Calculated properties

r²SCAN+rVV10 predicts that polar orthorhombic (Pca21) HfO$_{2}$ with Sr on 3.12% of the cation sites and compensating vacancies on 1.56% of the O sites (ε$_{biax}$ = +2%, (111) film, one Hf$_{31}$SrO$_{63}$ SQS, monodomain, axes: 1 long, 3 along P (P = 0 in fluorite)) (remark: not checked against measurements) has a C44 of 86 GPa, a C55 of 70 GPa and a C66 of 109 GPa.

r²SCAN+rVV10//rev-vdW-DF2 predicts that SiCl$_{2}$F on the Si-terminated (111) surface of NiSi$_{2}$ (remark: the same calculation in rev-vdW-DF2 missed its lab check) has a ΔE$_{form}$ (ref. HF(g), SiH$_{4}$(g), HCl(g), H$_{2}$(g)) of -3.89 eV.

r²SCAN+rVV10//rev-vdW-DF2 predicts that surface decomposition of AlH(CH$_{3}$)$_{2}$Br* to AlH(CH$_{3}$)$_{2}$* + Br* on the Al termination of Al$_{3}$Ti(110) (remark: this method puts whole depositions too far uphill) has a reaction energy with each species adsorbed separately of 0.05 eV.

LAK on r²SCAN geometries gives an O atom (bonded to 1 In, 1 Ga and 1 Zn at 1.90 to 2.12 Å) in amorphous InGaZnO4 of low density (4.75 g/cm³) (defect-free, quenched sample 5) (remark: such values missed their lab check; a learned potential made the glass) an oxygen-17 quadrupolar coupling C_Q of 5.37 MHz.

harmonic transition-state theory on r²SCAN+rVV10//rev-vdW-DF2 predicts that the reaction cyclo[CH2CH2CH2CH2CH2]* → cyclo[CH2CH2CH2CH2CH]* + H* on N-terminated ε-TaN(10-11) (remark: the same calculation in rev-vdW-DF2 missed its lab check on barriers) has a log10 k$_{f}$(200 °C) in s⁻¹ of 10.2, a log10 k$_{f}$(300 °C) in s⁻¹ of 10.5, a log10 k$_{f}$(400 °C) in s⁻¹ of 10.7, a base-10 logarithm of the per-site reverse rate constant in s⁻¹ at 300 °C and unit coverages of 0.7 and a common logarithm of the reaction probability per molecule striking the surface from the gas at 300 °C of 0.0.

PBE0-D3(BJ)//ωB97X-D3(BJ) gives the AsH + H⁺ + 2e⁻ channel in the electron ionization of gas-phase AsH$_{2}$ (remark: not checked against measurements) a 0 K thermochemical threshold energy of 16.51 eV.

r²SCAN+rVV10//rev-vdW-DF2 gives the decomposition of surface-bound CH$_{3}$CH$_{2}$OH to surface-bound CH$_{3}$CH$_{2}$O and H on Ir(111) with 11.6 coadsorbed F atoms per nm² (1.03 nm² of surface per periodic cell) (remark: not checked against measurements) a reaction energy with each species adsorbed separately of 0.82 eV.

a mean-field microkinetic model on RPBE//rev-vdW-DF2 (worse than guessing on published processes) gives thermal ALD of CoAl on Al/Co-terminated CoAl(110) from Co(iPr-dad)2, then AlCl3, then H2 (doses: 10 Pa for 2 s then 100 Pa for 10 s then 100 Pa for 10 s, with 5 s purges, iPr-dad: 1,4-diisopropyl-1,4-diazabutadiene) (remark: this model missed its lab check; the model has no sink for the precursor's carbon, so any that stays limits growth; no growth of CoAl; that may be false, as this functional puts deposition too far uphill) a net Al GPC at 100 °C of 0.00 atoms/nm², a net Co GPC at 100 °C of 0.00 atoms/nm², a net Al GPC at 200 °C of 0.00 atoms/nm², a net Co GPC at 200 °C of 0.00 atoms/nm², a net Al GPC at 300 °C of 0.00 atoms/nm² and a net Co GPC at 300 °C of 0.00 atoms/nm².

r²SCAN+rVV10 gives single Ru atom on suspended single-layer InSe with one V_Se in the top face (remark: not checked against measurements; a trap on the path costs more to leave; from below, a trap on the path costs more to leave; assumes that the spin changes freely; leaving the opening costs more) an energy barrier for penetration through the sheet from above, measured from the landing site of 1.95 eV and a through-sheet diffusion barrier from below, starting at the landing site of 0.01 eV.

DFT-PBEsol gives polar orthorhombic (Pca21) Hf$_{0.5}$Zr$_{0.5}$O$_{2}$ with Sc on 6.25% of the cation sites and compensating vacancies on 1.56% of the O sites ((001) film, +3% biaxial strain, Hf$_{15}$Zr$_{15}$Sc$_{2}$O$_{63}$ SQS cell, homogeneous polarization switching via the tetragonal phase) (remark: not checked against measurements; the tetragonal structure is no minimum here, so the path may pass by others) an energy of the switched state referenced to the as-built state, dopants staying on the same sites of 6.8 meV per formula unit and a P$_{s}$ = ΔP/2 along the c axis of 39.3 μC/cm2.

ωB97M-V//ωB97X-D3(BJ) predicts that gas-phase elimination of atomic fluorine from AsFBr⁺ yielding AsBr⁺ (remark: not checked against measurements) has a ΔE of dissociation at 0 K of 4.37 eV.

r²SCAN molecular dynamics gives the recoil ejection of F from the surface of rearranged form of amorphous SiO2 with OH, then modified (added HF: 0.7 per nm²) (kick along the outward normal to the F atom, which has 1 F-Si bond to the surface and lies 1.47 Å below the highest atom, 1.45 nm² cell at 0 K, one trajectory after a recoil of 9.178 eV) (remark: a learned potential made the glass) a force on F at 5.75 fs (positive back toward the surface) of 4.29 eV/Å, a force on F at 12.3 fs (positive back toward the surface) of 3.90 eV/Å, a force on F at 18.69 fs (positive back toward the surface) of 3.06 eV/Å, a force on F at 27.52 fs (positive back toward the surface) of 1.67 eV/Å, a force on F at 38.02 fs (positive back toward the surface) of 0.79 eV/Å and a force on F at 50.02 fs (positive back toward the surface) of 0.40 eV/Å.